Crystal  Space group  Case  Theory  Remark  Result
Pt2Si  I4/mmm  -  SCAN  -  density of states within about 0.2 eV of the Fermi energy 0.239 states/eV per atom; mean Fermi velocity ⟨vF⟩ 10.63 10⁵ m/s
CaZnN  P42/mmc  -  HSE06 hybrid DFT  -  density of states within about 0.2 eV of the Fermi energy 0.351 states/eV per atom
BaPt2Li4  I4/mmm, tetragonal  cell parameters taken from BaPt2Au4  vdW-DF-cx  -  density of states within about 0.2 eV of the Fermi energy 0.601 states/eV per atom
Zr4AlGe  I422, tetragonal  -  HSE06 hybrid DFT  -  density of states within about 0.2 eV of the Fermi energy 0.558 states/eV per atom; polycrystalline shear modulus in the Voigt-Reuss-Hill approximation 78.57 GPa; polycrystalline Young's modulus (Hill) 192.4 GPa; elastic constant C11 188.8 GPa; elastic constant C12 67.48 GPa; elastic constant C13 76.28 GPa
ordered W0.5Mo0.5Si0.5Ge1.5  Cm, monoclinic  -  DFT-LDA  -  density of states within about 0.2 eV of the Fermi energy 0.212 states/eV per atom
ScSi2  I41/amd, tetragonal  -  HSE06 hybrid DFT  -  density of states within about 0.2 eV of the Fermi energy 0.302 states/eV per atom
Pt5PdGe2Si  Amm2, orthorhombic  -  OFR2  -  density of states within about 0.2 eV of the Fermi energy 0.223 states/eV per atom
BaAu2In  R-3m, rhombohedral  -  optB88-vdW  -  density of states within about 0.2 eV of the Fermi energy 0.607 states/eV per atom; mean Fermi velocity ⟨vF⟩ 6.081 10⁵ m/s
ScAlSn  Cmcm, orthorhombic  -  r2SCAN-L  -  density of states within about 0.2 eV of the Fermi energy 0.417 states/eV per atom
CaCdSi  P4/nmm  on the lattice of CaMgSi  r2SCAN+D3(BJ)  -  density of states within about 0.2 eV of the Fermi energy 0.178 states/eV per atom
Zr3NbN4  Pmm2, orthorhombic  -  HSE06 hybrid DFT  -  density of states within about 0.2 eV of the Fermi energy 0.313 states/eV per atom
W2RuPt  Pmmm, orthorhombic  -  r2SCAN+rVV10  -  density of states within about 0.2 eV of the Fermi energy 0.503 states/eV per atom; mean Fermi velocity ⟨vF⟩ 5.467 10⁵ m/s
Zr2Zn3Ga  Pmm2, orthorhombic  -  SG4  -  density of states within about 0.2 eV of the Fermi energy 0.514 states/eV per atom
Mg2ZnTe3  P-3m1  -  DFT (PBEsol)  -  density of states within about 0.2 eV of the Fermi energy 0.249 states/eV per atom
Ca2Sb  P4/nmm, tetragonal  -  r2SCAN meta-GGA  -  density of states within about 0.2 eV of the Fermi energy 0.971 states/eV per atom; isotropically averaged Drude plasma energy 1.750 eV; basal-plane Drude plasma energy ħω_p 1.986 eV; ħω_p,c 1.137 eV; directionally averaged resistivity–mean free path product 28.28 10⁻¹⁶ Ω m²; basal-plane ρλ 21.97 10⁻¹⁶ Ω m²
Sc6Sn2C  Fm-3m  on the lattice of Sc6Sn2O  DFT-LDA  -  density of states within about 0.2 eV of the Fermi energy 0.923 states/eV per atom
TiZrAg  I4mm  -  r2SCAN meta-GGA  -  density of states within about 0.2 eV of the Fermi energy 0.607 states/eV per atom; mean Fermi velocity ⟨vF⟩ 3.524 10⁵ m/s; isotropically averaged Drude plasma energy 3.540 eV; basal-plane Drude plasma energy ħω_p 3.381 eV; ħω_p,c 3.838 eV; directionally averaged resistivity–mean free path product 18.16 10⁻¹⁶ Ω m²
B11 TiCu  -  +2.4% equibiaxial strain in (100)  DFT-LDA  -  density of states within about 0.2 eV of the Fermi energy 0.585 states/eV per atom; mean Fermi velocity ⟨vF⟩ 4.148 10⁵ m/s; strain energy per atom 8.844 meV per atom; avg. in-plane stress (+ = tension) 4.546 GPa
W2P3  P63/mmc, hexagonal  -  rVV10  -  density of states within about 0.2 eV of the Fermi energy 0.757 states/eV per atom
CuAgZn2  Fm-3m, cubic  cell parameters taken from PdAgZn2  N12  -  density of states within about 0.2 eV of the Fermi energy 0.248 states/eV per atom; mean Fermi velocity ⟨vF⟩ 13.98 10⁵ m/s
Fe2Pt  Fd-3m, cubic  -  HSE06 hybrid DFT  -  density of states within about 0.2 eV of the Fermi energy 0.351 states/eV per atom; spin polarization near EF -43.07 %; maximum local spin moment 3.135 Bohr magnetons
3R-NbS2  -  -  rVV10  -  density of states within about 0.2 eV of the Fermi energy 0.995 states/eV per atom; mean Fermi velocity ⟨vF⟩ 2.059 10⁵ m/s
Nb5W  C2/m, monoclinic  -  DFT (PBEsol)  -  density of states within about 0.2 eV of the Fermi energy 1.208 states/eV per atom; polycrystalline shear modulus in the Voigt-Reuss-Hill approximation 35.35 GPa; polycrystalline Young's modulus (Hill) 100.1 GPa; Poisson's ratio νH in the Hill approximation 0.416; polycrystalline longitudinal sound velocity 4.855 km s⁻¹; isotropic aggregate VS 1.838 km s⁻¹
Rb2NaHgF6  Fm-3m, cubic  -  optPBE-vdW  doubtful: the average over energy may be far from the value at the Fermi level itself, and can even change the other way  density of states within about 0.2 eV of the Fermi energy 0.847 states/eV per atom